DFT results

Fe$_4$Mn$_3$Ni (Pmmm, No. 47) / GGA-PBEsol / formation energy from the elements: 0.12 eV/atom